Simulation summary

formula; symmetry; case; method; remark; result
tetragonal Co3S4 (cobalt(II,III) sulfide); I4_1/amd; -; WC; -; density of states within about 0.4 eV of the Fermi level 0.613 states/eV per atom
MnFeCoNi5; P4/mmm; neutral Co-on-Ni antisite (next to 4 Mn and 8 Ni), 32-atom cell; GGA-PBEsol; -; "density of states within about 0.4 eV of the Fermi level 0.956 states/eV per atom; spin polarisation near the Fermi level -14.05 %; net spin moment of the cell 41.65 μB; largest spin moment on one atom 2.973 μB"
orthorhombic Ta5B6; Cmmm; -; GGA-PBE; -; density of states within about 0.4 eV of the Fermi level 0.256 states/eV per atom
triclinic Hf7ZrCN7; P1; O_N center (site 4 of 7), 1 out of 14; r²SCAN; -; density of states within about 0.4 eV of the Fermi level 0.223 states/eV per atom
cubic Hf4C3N; Pm-3m; -; LDA; doubtful; density of states within about 0.4 eV of the Fermi level 0.181 states/eV per atom
rhombohedral TaNbCN; R3m; -; TPSS; -; density of states within about 0.4 eV of the Fermi level 0.299 states/eV per atom
NiAs-type SnCu; -; Zn_Cu center, 1 out of 16; r²SCAN; -; density of states within about 0.4 eV of the Fermi level 0.297 states/eV per atom
rhombohedral Ti8C5; R-3m; F_C center (site 3 of 3), 1 out of 10; r²SCAN; -; density of states within about 0.4 eV of the Fermi level 0.500 states/eV per atom
cubic NiSi2 (nickel disilicide); Fm-3m; -; revTPSS; -; density of states within about 0.4 eV of the Fermi level 0.298 states/eV per atom
trigonal GeSi3C3Sn; P3m1; Sb_Ge center, 1 out of 4; GGA-PBEsol; -; density of states within about 0.4 eV of the Fermi level 0.209 states/eV per atom
orthorhombic TiNiSi2; Pmmm; Nb_Ti center, 1 out of 8; r²SCAN; -; density of states within about 0.4 eV of the Fermi level 0.462 states/eV per atom
trigonal Ga6N5P; P3m1; O_N center (site 3 of 5), x_O = 20%; LAK; -; density of states within about 0.4 eV of the Fermi level 0.108 states/eV per atom
face-centered cubic metallic silver; -; -; r2SCAN+rVV10; doubtful; density of states within about 0.4 eV of the Fermi level 0.267 states/eV per atom
cubic Zr6AlSn; Pm-3; neutral Zr_Sn center, 32-atom simulation cell; r²SCAN; -; density of states within about 0.4 eV of the Fermi level 1.087 states/eV per atom
filled skutterudite LaOs4P12; Im-3; Te_P center, 1 out of 24; GGA-PBE; doubtful; density of states within about 0.4 eV of the Fermi level 0.130 states/eV per atom
orthorhombic Hf2TiNb2C2N3; Imm2; -; GGA-PBEsol; -; "density of states within about 0.4 eV of the Fermi level 0.379 states/eV per atom; energy of mixing from Ti3Nb2C2N3 and Hf3Nb2C2N3 in the Imm2 structure 7.079 meV/atom"
kotulskite (palladium monotelluride); -; Au_Pd center, 1 out of 16; GGA-PBEsol; -; density of states within about 0.4 eV of the Fermi level 0.497 states/eV per atom
monoclinic Ti2GeSi3; P2; Nb_Ti center (next to 2 Ge and 8 Si), x_Nb = 25%; r²SCAN; -; density of states within about 0.4 eV of the Fermi level 0.276 states/eV per atom
triclinic Ti2CN; P-1; neutral Va_C center, 32-atom simulation cell; GGA-PBEsol; -; density of states within about 0.4 eV of the Fermi level 0.312 states/eV per atom
AuBe5-type ZrNi5; F-43m; -; GGA-PBEsol; doubtful; "density of states within about 0.4 eV of the Fermi level 1.102 states/eV per atom; spin polarisation near the Fermi level -10.47 %"
cubic ThNi2; Fd-3m; -; r2SCAN+rVV10; -; density of states within about 0.4 eV of the Fermi level 0.964 states/eV per atom
NbWS2Te2; P-6m2; neutral Te interstitial, 24-atom cell; rev-vdW-DF2; -; density of states within about 0.4 eV of the Fermi level 0.425 states/eV per atom
TaMoS3Se; P3m1; -; GGA-PBEsol; doubtful; density of states within about 0.4 eV of the Fermi level 0.344 states/eV per atom
jacutingaite (Pt2HgSe3); -; neutral Va_Pt center (6-fold site), 36-atom simulation cell; LDA; -; density of states within about 0.4 eV of the Fermi level 0.172 states/eV per atom
trigonal CuNiSeS; P3m1; -; GGA-PBEsol; -; "density of states within about 0.4 eV of the Fermi level 0.534 states/eV per atom; energy of mixing from CuNiS2 and CuNiSe2 in the P3m1 structure 7.998 meV/atom"
stage-1 LiC6; -; neutral O_i center, 42-atom simulation cell; GGA-PBEsol; doubtful; density of states within about 0.4 eV of the Fermi level 0.141 states/eV per atom
rhombohedral Pd4SeS7; R3; -; GGA-PBE; doubtful: the average over energy may be far from the value at the Fermi level itself, and can even change the other way; density of states within about 0.4 eV of the Fermi level 0.564 states/eV per atom
hexagonal Si2GeSn; P-6m2; -; r²SCAN; doubtful; density of states within about 0.4 eV of the Fermi level 0.094 states/eV per atom
tetragonal Zn2BiSbN4; I-4m2; -; r²SCAN; -; density of states within about 0.4 eV of the Fermi level 0.168 states/eV per atom
beta-MgPd3; Pm-3m; -; r²SCAN; -; density of states within about 0.4 eV of the Fermi level 0.770 states/eV per atom
hexagonal InAl3C3; P-6m2; neutral Al_In center, 28-atom simulation cell; WC; -; density of states within about 0.4 eV of the Fermi level 0.228 states/eV per atom
tetragonal CoAl (cobalt monoaluminide); P4/mmm; Fe_Al center, -0.5% (001) epitaxial strain, dopant fraction 1/16; GGA-PBE; -; "density of states within about 0.4 eV of the Fermi level 0.484 states/eV per atom; spin polarisation near the Fermi level 14.39 %; largest spin moment on one atom 2.809 μB"